Simulation summary

crystal, symmetry, system, functional, remark, result
MgTe₅Zn₄, Cm, "point defect V(Zn) (q = 0) (site 1 of 4), 30-atom cell, chemical potentials of the pure elements", LDA, doubtful: it includes the strain energy of another functional's geometry, formation energy 2.41 eV
SeSn₃Te₂(101̄0), P3̄m1, 11.4 Å thin film, PBEsol, doubtful: the gap is so narrow that the bands may be crossed or inverted, calculated smallest direct gap 0.023 eV